DFT results

zinc-blende GaAs (F-43m), P on Ga's site, charge +1, spin 1/2, about C3v symmetry, nucleus: As with 4 Ga at 2.45 to 2.46 Å, 3.99 Å from the atom with the most spin, mean of 6 alike | PBEsol on HSE06 geometries (remark: the isotropic part lacks core polarization; in a test radical the isotropic part was over 25% off the all-electron value) | ⁷⁵As isotropic hfcc 48.6 MHz | axial hyperfine interaction parameter b for ⁷⁵As (where A∥ = a + 2b) 3.03 MHz